First-principles data

crystal	symmetry	system	method	V/N [Å³/atom]
Na2CuAs	Cmcm	+2% uniaxial strain along [001]	DFT-r2SCAN	20.9